Calculations on the Cl dissociation step Mo((CH3)3CN)2Cl2* → Mo((CH3)3CN)2Cl* + Cl* on molybdenum(110) at an H precoverage of 11.4 nm⁻² (surface cell area 1.75 nm²) with RPBE//rev-vdW-DF2 (remark: the barrier may be too high, as the path starts above the reactants' lowest state; the clean surface's value is doubtful) yield a coverage-induced shift of the transition-state energy from its clean-surface value, both relative to the gas phase of 1.49 eV.